Q: What does r2SCAN meta-GGA give for AsPRu in Pmn2₁, no. 31?
A: The longest distance from Ru to its first shell of neighbours is 2.499 Å.

Task: estimate the r2SCAN meta-GGA result for GeRu₄Si₃Sr₂ in Amm2, no. 38 (at 5 GPa).
Answer: longest distance from Ru to its first shell of neighbours 2.432 Å and change in volume -5.483 %

Q: What does r2SCAN meta-GGA give for RuB2 in Pmmn (+1% biaxial strain in the (010) plane)?
A: The longest distance from Ru to its first shell of neighbours is 2.297 Å and the strain normal to the (010) plane is -0.594 %.

Q: What does r2SCAN meta-GGA give for O₄PtRu in Cmmm, no. 65 ((001) plane strained biaxially by +2.4%)?
A: The longest distance from Ru to its first shell of neighbours is 1.984 Å and the strain normal to the (001) plane is -1.620 %.